Simulation summary

Formula	Symmetry	Case	Theory	Remark	Result
β-Ga2O3	C2/m	vacancy of Ga, on the Ga site with 4 O neighbours at a mean 1.84 Å, net spin 3 μB at charge +2 and 2 μB at charge +1	HSE06 hybrid DFT	the same atoms are lower as another defect; the spin is unsure	mass-weighted structural difference ΔQ = (Σ mi ΔR_i²)^½ between charge states +2 and +1 2.87 amu^½ Å; maximum displacement of any atom between the q = +2 and q = +1 geometries 0.26 Å
the gas-phase ion-pair formation e⁻ + ClF2 → ClF⁺ + F⁻ + e⁻	-	-	B2GP-PLYP-D3(BJ)//ωB97X-D3(BJ)	not checked against measurements	thermochemical threshold Eth(0 K) 9.85 eV
the reaction acac* → CH3C(O)CHC(CH2)O* + H* on Co/Si-terminated CoSi(100)	-	acac: acetylacetonate	harmonic transition-state theory on r²SCAN+rVV10//rev-vdW-DF2	the same calculation in rev-vdW-DF2 missed its lab check on barriers; the slab's lower magnetic state isn't used	log₁₀ of the forward rate constant kf (s⁻¹) at 200 °C 6.2; log₁₀ of the forward rate constant kf (s⁻¹) at 300 °C 7.4; log₁₀ of the forward rate constant kf (s⁻¹) at 400 °C 8.2; log10(k_rev/s⁻¹) at 300 °C, per site at unit coverages 8.1
reaction Ti(N(CH3)2)4(g) + 1/2 [AlCl3]2(g) + 3/2 H2(g) → TiAl(s) + 2 HN(CH3)2(g) + 2 CH3NCH2(g) + 3 HCl(g)	-	-	CCSD(T) with measured sublimation enthalpies and rev-vdW-DF2's formation energy of the solid	-	heat of reaction at 298 K (ΔH) 6.91 eV
amorphous In-Ga-Zn-O (In:Ga:Zn = 1:3:6)	-	In atom (neighbours O at 2.07, 2.10, 2.21, 2.21 and 2.21 Å; nearest metal Ga at 3.01 Å; 4.43 Å from the defect) at an O vacancy (charge +1; the missing O was bonded to 1 Ga and 3 Zn; nearest metals Zn at 1.7 Å, Zn at 1.7 Å, Zn at 2.5 Å, Ga at 2.8 Å and Zn at 3.1 Å)	LAK on r²SCAN geometries	not checked against measurements; a learned potential made the glass; the isotropic part lacks core polarization; this form is never the stable one in HSE06	isotropic hyperfine interaction with the indium-115 nucleus 19.4 MHz; A_min(¹¹⁵In) (hyperfine principal value of smallest magnitude) 18.7 MHz; ¹¹⁵In hyperfine interaction along the principal axis of second-strongest coupling 19.4 MHz; A_max(¹¹⁵In) (hyperfine principal value of largest magnitude) 20.2 MHz
wurtzite AlN with 41.7% Sc on the cation sublattice	-	(0001) film at 0% biaxial strain, one quasi-random Al28Sc20N48 cell, single domain	DFT-LDA	not checked against measurements	e31 -0.91 C m⁻²; e15 -0.20 C m⁻²; effective e31 of a clamped film -4.74 C m⁻²
beta-silicon nitride	-	phosphorus substituting for silicon paired with the nitrogen vacancy, charge +1, spin 1/2, on the N site with 3 Si at a mean 1.74 Å, about C1 symmetry, nucleus: Si with 4 N at 1.73 Å, 5.89 Å from the atom with the most spin	HSE06 hybrid DFT	this charge is never the stable one; the isotropic part lacks core polarization	²⁹Si A-tensor principal component of least magnitude -14.6 MHz; ²⁹Si principal hyperfine coupling constant (intermediate in magnitude) -14.6 MHz; largest-magnitude principal value of the ²⁹Si hyperfine tensor -19.3 MHz
α-cristobalite SiO2(101) with 4.9 Q3 silanols (single Si-OH) per nm²	-	reaction O-Si(nPr)Cl2* + H2O → O-SiCl2(OH)* + C3H8 (co-reactant's ligand exchange; following O-H* + Si(nPr)Cl3 → O-Si(nPr)Cl2* + HCl; the grafted Si is bonded to one O of the surface), 1.63 nm² cell	r²SCAN+rVV10	-	qB(reacting Si, TS) 3.14 e; qB(reacting C, TS) -0.65 e; qB(reacting O, TS) -1.40 e; qB(reacting H, TS) 0.50 e
diffusion of interstitial Rh along the Σ3(112)[1-10] symmetric tilt grain boundary of RhAl with the CsCl structure	-	-	r2SCAN meta-GGA	not checked against measurements	E_segr vs the same defect in bulk RhAl (<0 = bound) -2.70 eV
a-InGaO (In:Ga = 3:1)	-	O atom (bonded to 2 In and 1 Ga; 2.95 Å from the defect) at an O vacancy (charge 0; the missing O was bonded to 2 In and 1 Ga; nearest metals Ga at 1.6 Å, In at 2.0 Å, In at 2.6 Å, In at 2.9 Å and In at 3.7 Å)	HSE06 on r²SCAN geometries	such values missed their lab check; a learned potential made the glass	¹⁷O quadrupole coupling C_Q (eQV_zz/h) 6.07 MHz
(CH3)2NNH2 adsorbed on Rh(111)	-	-	optB88-vdW//rev-vdW-DF2	the same calculation in rev-vdW-DF2 missed its lab check	adsorption energy (negative values indicate binding) -1.72 eV; reaction energy to form it from the gases CH4, NH3 and H2 1.65 eV
L12 zirconium trialuminide	Pm-3m	(110) top surface, current in that plane and perpendicular to [001], single crystal with fully diffuse surfaces	r²SCAN + a Boltzmann size-effect model	not checked against measurements; its bulk resistivity comes from a calculation that missed its lab check	ρ_film (5 nm, 295 K) 17.9 μΩ cm; ρ_film (10 nm, 295 K) 14.0 μΩ cm; ρ_film (20 nm, 295 K) 11.8 μΩ cm
carbon (C)	Fd-3m	in compression along [100], other stresses relaxed	r2SCAN meta-GGA	-	smallest eigenvalue ρv² of the acoustic tensor under 24% compressive strain 116.9 GPa
elementary step *CH3NH2 → *CH2NH2 + *H over Sc/Si-terminated ScSi(010) (lattice parameters ordered c < a < b)	-	-	r²SCAN+rVV10//rev-vdW-DF2	not checked against measurements; the program warned about an electronic state	reaction energy with each species adsorbed separately 0.04 eV
bare Ru(0001) surface	-	bis(ethylcyclopentadienyl)ruthenium adsorbed on a full inhibitor layer of methanesulfonic acid (bound by MeSO3H → CH3SO3* + ½ H2; 5.7 per nm²), 1.57 nm² cell, gas at 10 Pa	transition-state theory on optB88-vdW//r²SCAN+rVV10	not checked against measurements; the reference layer relaxed to a lower form; with estimated vibrations	log10 of the equilibrium site occupancy (fraction of sites) by the intact molecule at 250 °C, neglecting reactions -5.8
one Ar atom on free-standing graphene with a divacancy whose 4 rim atoms are replaced by N	-	-	rev-vdW-DF2 on r²SCAN+rVV10 geometries	r2SCAN+rVV10 missed its lab check on the few such cases measured; partly strain, at r2SCAN+rVV10's lattice constant	permeation transition-state energy relative to the gas phase 6.01 eV; Ea for membrane permeation (from the physisorbed state) 6.13 eV